Simulation summary

## ZrNb3C4 [Pm-3m]
r²SCAN results
density: 7.45 g/cm³
energy above competing phases: 24 meV/atom
cohesive energy: 7.65 eV/atom
states at Fermi level: 0.33 per eV per atom

## Na2PdAs2 [Cmcm]
r²SCAN results
density: 4.40 g/cm³
cohesive energy: 2.93 eV/atom

## α-lanthanum metaborate
r²SCAN results
density: 4.20 g/cm³
energy above competing phases: 6 meV/atom
cohesive energy: 6.93 eV/atom
observed: density = 4.219 g/cm³ (single crystal, calculated from X-ray cell)

## K3H2(OH) [Cm]
rev-vdW-DF2 results
density: 1.72 g/cm³

## rhombohedral lead(II) zirconate [R3c]
r²SCAN+rVV10 results
density: 8.04 g/cm³
energy above competing phases: 27 meV/atom
cohesive energy: 6.29 eV/atom
observed: PbZrO3 (Pbam): density = 8.3 g/cm³

## CaGaGeH [P3m1]
GGA-PBE results
density: 4.25 g/cm³
energy above competing phases: -10 meV/atom
cohesive energy: 3.06 eV/atom

## ZrCuSb [P6_3/mmc]
r²SCAN results
density: 8.00 g/cm³
energy above competing phases: 117 meV/atom
cohesive energy: 4.47 eV/atom
states at Fermi level: 0.27 per eV per atom

## shcherbinaite (divanadium pentoxide)
r²SCAN results
density: 3.39 g/cm³
energy above competing phases: 9 meV/atom
cohesive energy: 5.83 eV/atom
observed: density = 3.357 g/cm³, cohesive energy = 5.56 eV per atom

## BaTiSi3O9 [P6_3]
r²SCAN results
density: 3.47 g/cm³
energy above competing phases: 36 meV/atom
cohesive energy: 6.47 eV/atom
observed: BaTiSi3O9 (benitoite, P-6c2): density = 3.68 g/cm³

## ScRu2Sb [Fm-3m]
r²SCAN results
density: 9.55 g/cm³
energy above competing phases: -97 meV/atom
states at Fermi level: 0.05 per eV per atom

## KAcHf2O6 [Pmn2_1]
GGA-PBEsol results
density: 8.63 g/cm³

## cubic tripotassium hexafluoroaluminate
r²SCAN results
density: 2.75 g/cm³
energy above competing phases: 18 meV/atom
cohesive energy: 4.56 eV/atom

## RbIF2 [R-3m]
r²SCAN+rVV10 results
density: 4.44 g/cm³
cohesive energy: 2.99 eV/atom

## NaCaBe2As4 [P4mm]
r²SCAN+rVV10 results
density: 4.19 g/cm³
energy above competing phases: 55 meV/atom
cohesive energy: 3.48 eV/atom
states at Fermi level: 0.28 per eV per atom

## CaNi2P4 [I4/mmm]
r²SCAN results
density: 4.09 g/cm³
energy above competing phases: 40 meV/atom
cohesive energy: 4.25 eV/atom
states at Fermi level: 0.25 per eV per atom

## Hf2TiIn4 [P4/mbm]
r²SCAN results
density: 8.94 g/cm³
energy above competing phases: 137 meV/atom
cohesive energy: 3.98 eV/atom
states at Fermi level: 0.72 per eV per atom